r2SCAN molecular dynamics run on Cl/Si(100)-(2×1) (two Cl per dimer, one on each atom), one impact of a neutral 15 eV Ar atom, incident along the normal, aimed at a point 0.1 Å from the highest Si atom, on a line that passes 0.75 Å from Cl 1.9 Å above the top and 0.10 Å from Si at the top, slab at 0 K, depths below the host's highest atom, negative above it (remark: one trajectory, not a mean) finished: projectile d_NN (t = 1.3 fs) = 3.67 Å, projectile d_NN (t = 8.9 fs) = 3.04 Å, projectile d_NN (t = 16.6 fs) = 2.43 Å, projectile d_NN (t = 25.1 fs) = 1.93 Å, projectile d_NN (t = 29.3 fs) = 1.86 Å, projectile d_NN (t = 38.8 fs) = 2.25 Å
r2SCAN molecular dynamics run on clean Pt(111) surface, one impact of a neutral 6.8 eV Xe atom, 45° off-normal incidence, aimed along a line 1.61 Å from one top-layer Pt atom and 1.20 Å from another, substrate temperature 0 K, depths relative to the highest substrate atom, negative above it (remark: one trajectory, not a mean) finished: projectile d_NN (t = 1.3 fs) = 4.45 Å, projectile d_NN (t = 24 fs) = 3.90 Å, projectile d_NN (t = 44.4 fs) = 3.36 Å, projectile d_NN (t = 64.8 fs) = 2.86 Å, projectile d_NN (t = 85.6 fs) = 2.46 Å, projectile d_NN (t = 103.6 fs) = 2.31 Å
r2SCAN molecular dynamics run on clean W(100) surface, one impact of a neutral 15 eV He atom, incident at 90° to the surface plane, undeflected path 0.70 and 1.64 Å from W atoms at the top and 1.5 Å below it, respectively, target temperature 0 K, depth increasing inward from the highest host atom (remark: one trajectory, not a mean) finished: projectile d_NN (t = 0.5 fs) = 3.49 Å, projectile d_NN (t = 2.9 fs) = 2.86 Å, projectile d_NN (t = 5.3 fs) = 2.23 Å, projectile d_NN (t = 7.8 fs) = 1.63 Å, projectile d_NN (t = 10.6 fs) = 1.18 Å, projectile d_NN (t = 11.1 fs) = 1.18 Å
r2SCAN molecular dynamics run on graphite (0001), one impact of a neutral 5 eV Ar atom, 60° off-normal incidence, aimed along a line 1.38 Å from one top-layer C atom and 1.31 Å from another, substrate temperature 0 K, depths relative to the highest substrate atom, negative above it (remark: one trajectory, not a mean) finished: projectile d_NN (t = 1.3 fs) = 3.51 Å, projectile d_NN (t = 15.6 fs) = 3.19 Å, projectile d_NN (t = 28.6 fs) = 2.83 Å, projectile d_NN (t = 41.6 fs) = 2.56 Å, projectile d_NN (t = 57.2 fs) = 2.52 Å, projectile d_NN (t = 72.8 fs) = 2.59 Å